r2SCAN+rVV10 run on a-SiO2 with OH coverage of 4.1 nm⁻², Si atom (in C2H8NSi; bonded to 2 H and N, and to O of the surface) of the adsorbed product of the step O-SiH(NMe2)2* → O-SiH2(NMe2)* + MeN=CH2 (earlier: SiH(NMe2)3 binds at O-H and loses NMe2 as HNMe2), adsorption density 0.69 nm⁻² (remark: one small patch, and a learned potential made the glass; the surface is metastable, as it has a lower form; the product may have lower forms) finished: Si-H bond distance = 1.48 Å, Si-N bond distance = 1.75 Å, r(Si_ads–O_surf) = 1.63 Å, vertical position with respect to the top non-H surface atom prior to adsorption = 0.9 Å
r2SCAN+rVV10 run on clean Rh(111), Si atom (in SiH; bonded to H, and to 3 Rh of the surface) of reacted SiH2I2 (split into SiH (on Rh), H (on Rh) and 2 × I (on Rh)), adsorption density 1.01 nm⁻² (remark: other products may be lower) finished: Si-H bond distance = 1.49 Å, shortest Si(adsorbate)–Rh(surface) bond length = 2.27 Å, longest Si–Rh(surf) bond length = 2.29 Å, vertical position with respect to the top non-H surface atom prior to adsorption = 1.7 Å
r2SCAN+rVV10 run on Si-terminated bare CoSi2(111) surface (outermost trilayer Si-Co-Si), surface Si atom (bonded to H, 3 Co and 3 Si; 0.1 Å below the adsorbate-free surface's top heavy atom) beside reacted SiH3(NEt2) (split into C4H12NSi (on Co and Si) and H (on Co and Si)), adsorption density 0.91 nm⁻² (remark: other products may be lower) finished: Si-H bond distance = 1.71 Å, minimum Si–Co bond length = 2.19 Å, largest bonded Si–Co distance = 2.22 Å, min. Si-Si bond distance = 2.56 Å, longest Si–Si bond length = 2.61 Å
r2SCAN+rVV10 run on hydrogen-terminated 4H-SiC(0001) with a single Si–H bond on every outermost Si atom, surface Si atom (bonded to H and 3 C; level with the surface's top heavy atom; one of 12 alike) finished: Si-H bond distance = 1.49 Å, Si-C bond distance = 1.88 Å
r2SCAN+rVV10 run on clean TiN(100) surface, Si atom (bonded to H and 3 Cl, and to N of the surface) of intact adsorbed SiHCl3, adsorption density 0.86 nm⁻² (remark: at best metastable, as a reacted form is lower) finished: Si-H bond distance = 1.54 Å, minimum Si–Cl bond length = 2.19 Å, largest bonded Si–Cl distance = 2.27 Å, r(Si_ads–N_surf) = 1.72 Å, vertical position with respect to the top non-H surface atom prior to adsorption = 1.9 Å
r2SCAN+rVV10 run on bare Si(100), with buckled dimers (p(2×2)), surface Si atom (bonded to H and 3 Si; 0.3 Å below the adsorbate-free surface's top heavy atom) beside reacted H2S (split into SH (on Si) and H (on Si)), coverage 0.85 per nm² (remark: other products may be lower) finished: Si-H bond distance = 1.49 Å, min. Si-Si bond distance = 2.35 Å, longest Si–Si bond length = 2.38 Å
r2SCAN+rVV10 run on H/Si0.5Ge0.5(100)-(2×1) with two H per dimer, one on each atom, surface Si atom (bonded to H, Si and Ge, and to C of the adsorbate; level with the adsorbate-free surface's top heavy atom) beside reacted GaMe3 (split into C2H6Ga (on Ge) and CH3 (on Si)), adsorption density 0.82 nm⁻² (remark: one random arrangement of the alloy; other products may be lower) finished: Si-H bond distance = 1.49 Å, silicon–silicon bond length = 2.35 Å, Si-Ge bond distance = 2.40 Å, silicon–carbon bond distance to the adsorbate = 1.89 Å
r2SCAN+rVV10 run on Ir(111) surface with a 1/4 ML (2×2) oxygen overlayer in fcc hollow sites, Si atom (in SiH; bonded to H, and to O and 3 Ir of the surface; one of 2 alike) of reacted Si2H6 (split into HOSi (with O from the slab, on Ir), 4 × H (on Ir) and SiH (on Ir and O)), adsorption density 0.98 nm⁻² (remark: other products may be lower) finished: Si-H bond distance = 1.48 Å, r(Si_ads–O_surf) = 1.68 Å, shortest Si(adsorbate)–Ir(surface) bond length = 2.36 Å, longest Si–Ir(surf) bond length = 2.74 Å, vertical position with respect to the top non-H surface atom prior to adsorption = 0.7 Å
r2SCAN+rVV10 run on bare monoclinic HfO2(-111), Si atom (in C4H12NSi; bonded to 2 H and N, and to O of the surface) of reacted SiH2(NHtBu)2 (split into C4H12NSi (on Hf and O) and C4H10N (on Hf)), coverage 0.76 per nm² (remark: other products may be lower) finished: Si-H bond distance = 1.48 Å, Si-N bond distance = 1.77 Å, r(Si_ads–O_surf) = 1.61 Å, vertical position with respect to the top non-H surface atom prior to adsorption = 1.6 Å
PBEsol at r2SCAN's lattice run on alpha-Al2O3, H–Si defect pair (H_i–Si_Al), charge state 0, C1 symmetry (remark: the structure may be metastable in r2SCAN) finished: Si–H bond length at the defect = 1.421 Å
r2SCAN+rVV10 run on bare (010) surface of NiSi (space group Pnma, b < a and b < c), surface Si atom (bonded to H, 4 Ni and Si; 0.2 Å above the adsorbate-free surface's top heavy atom) beside reacted MeSH (split into CH3S (on Si) and H (on Si)), adsorption density 0.89 nm⁻² (remark: the thin slab distorts; the surface is metastable, as it has a lower form; other products may be lower) finished: Si-H bond distance = 1.50 Å, minimum Si–Ni bond length = 2.28 Å, largest bonded Si–Ni distance = 2.38 Å, silicon–silicon bond length = 2.57 Å
r2SCAN+rVV10 run on hydroxylated monoclinic ZrO2(-111), with 4.5 bridging OH per nm², Si atom (in Cl2HSi; bonded to H and 2 Cl, and to 2 O of the surface) of reacted SiHCl3 (split into Cl2HSi (on O and Zr) and Cl (on Zr)), coverage 0.75 per nm² (remark: other products may be lower) finished: Si-H bond distance = 1.50 Å, minimum Si–Cl bond length = 2.15 Å, largest bonded Si–Cl distance = 2.21 Å, shortest Si(adsorbate)–O(surface) bond length = 1.75 Å, longest Si–O(surf) bond length = 1.77 Å, vertical position with respect to the top non-H surface atom prior to adsorption = 1.0 Å